{"compound": "CdZnTe2", "space_group": "P3m1", "method": "MACE-MPA-0 (machine-learned potential)", "polycrystalline shear modulus in the Voigt-Reuss-Hill approximation [GPa]": 15.19, "Young's modulus (Voigt–Reuss–Hill average) [GPa]": 40.34, "elastic stiffness c11 [GPa]": 60.53, "elastic stiffness c12 [GPa]": 32.23, "elastic stiffness c13 [GPa]": 22.88, "elastic stiffness c33 [GPa]": 74.81}
{"compound": "Nb8In", "space_group": "I4/mmm", "method": "PET-OMAD-S (machine-learned potential)", "polycrystalline shear modulus in the Voigt-Reuss-Hill approximation [GPa]": 25.01, "Young's modulus (Voigt–Reuss–Hill average) [GPa]": 70.88, "elastic stiffness c11 [GPa]": 165.2, "elastic stiffness c12 [GPa]": 135.5, "elastic stiffness c13 [GPa]": 121.1, "elastic stiffness c33 [GPa]": 196.7}
{"compound": "Co₂Ni₄Al₉", "space_group": "R3, #146", "method": "MEAM (force field)", "polycrystalline shear modulus in the Voigt-Reuss-Hill approximation [GPa]": 56.81, "Young's modulus (Voigt–Reuss–Hill average) [GPa]": 146.9, "frequency of the highest optical mode at Γ in the computed cell [cm-1]": 475.4, "excess enthalpy over a mechanical mixture of P3̄m1 Co₂Al₃ and P3̄m1 Ni₂Al₃ [meV per atom]": 26.42, "Poisson's ratio (Hill)": 0.293, "isotropic aggregate VP [km s⁻¹]": 6.407}
{"compound": "V₄GaGeC₂", "space_group": "P6̄m2, #187", "method": "PET-MAD-S 1.6 (machine-learned potential)", "polycrystalline shear modulus in the Voigt-Reuss-Hill approximation [GPa]": 111.3, "Young's modulus (Voigt–Reuss–Hill average) [GPa]": 268.6, "elastic stiffness c11 [GPa]": 287.2, "elastic stiffness c12 [GPa]": 74.30, "elastic stiffness c13 [GPa]": 101.8, "elastic stiffness c33 [GPa]": 243.8}
{"compound": "BaAg₂SnTe₂SSe", "space_group": "P1, #1", "method": "MACE-MPA-0 (machine-learned potential)", "polycrystalline shear modulus in the Voigt-Reuss-Hill approximation [GPa]": 9.16, "Young's modulus (Voigt–Reuss–Hill average) [GPa]": 24.11, "frequency of the highest optical mode at Γ in the computed cell [cm-1]": 295.8, "Poisson's ratio (Hill)": 0.316, "isotropic aggregate VP [km s⁻¹]": 2.474, "polycrystalline transverse sound velocity [km s⁻¹]": 1.284}
{"compound": "MgHg₂S₃", "space_group": "Cmc2₁, #36", "method": "PET-OMat-S (machine-learned potential)", "polycrystalline shear modulus in the Voigt-Reuss-Hill approximation [GPa]": 17.09, "Young's modulus (Voigt–Reuss–Hill average) [GPa]": 46.08, "Poisson's ratio (Hill)": 0.348, "isotropic aggregate VP [km s⁻¹]": 3.608, "polycrystalline transverse sound velocity [km s⁻¹]": 1.740, "θD from elastic constants [K]": 197.6}
{"compound": "V₂Al₃", "space_group": "C2/m, #12", "method": "PBEsol", "polycrystalline shear modulus in the Voigt-Reuss-Hill approximation [GPa]": 89.76, "Young's modulus (Voigt–Reuss–Hill average) [GPa]": 220.8, "Poisson's ratio (Hill)": 0.230}
{"compound": "Na₃TeF", "space_group": "Pm3̄m, #221", "method": "LDA", "polycrystalline shear modulus in the Voigt-Reuss-Hill approximation [GPa]": 24.89, "Young's modulus (Voigt–Reuss–Hill average) [GPa]": 61.16, "elastic stiffness c11 [GPa]": 73.00, "elastic stiffness c12 [GPa]": 19.86, "elastic stiffness c44 [GPa]": 23.83, "Poisson's ratio (Hill)": 0.229}